Calculated properties

With PBEsol, we obtain for SrCaGe (P4/nmm) a bulk modulus of 33 GPa.
With PBEsol, we obtain for Pt5Ni4 intermetallic (C2/m) a bulk modulus of 253 GPa.
With PET-OMat-S (machine-learned potential), we obtain for Ti3Nb2C4 (titanium niobium carbide) (C2/m) a bulk modulus of 206 GPa.
Calculations on Sc5As4S (I4/m) with PBEsol yield a bulk modulus of 96 GPa.
With PBEsol, we obtain for Mn3FeZn2Al2 (Fmmm) a bulk modulus of 141 GPa.
Calculations on Mg2SeCl2 (P-3m1) with MACE-MPA-0+D3(BJ) (machine-learned potential) yield a bulk modulus of 29 GPa.
Calculations on MgPt5Ag2 intermetallic (I4/mmm) with PET-MAD-S 1.6 (machine-learned potential) yield a bulk modulus of 155 GPa.
With SevenNet-l3i5 (machine-learned potential), we obtain for TiVSi4 (C2/m) a bulk modulus of 139 GPa.